DFT results

PBEsol gives the (110) surface of Al₄Ni₃Ru [P4/mmm] (4.2 Å thick film) an electronic density of states near the Fermi level (within about 0.2 eV) of 0.709 states/eV per atom.